Calculated properties

r2SCAN meta-GGA run on KSmP2S6 (P21) finished: stiffness coefficient c46 = 2.0 GPa
r2SCAN meta-GGA run on Pd2 Pt5 Zr1 (I4/mmm) finished: ωp = 3.89 eV, root-mean-square Fermi velocity = 2.85 ×10⁵ m/s, bulk resistivity × electron mean free path = 12.2 ×10⁻¹⁶ Ω m², lowest Drude plasma frequency = 2.82 eV, largest principal value of ωp = 4.33 eV, ρλ along the most favorable axis = 10.2 ×10⁻¹⁶ Ω m²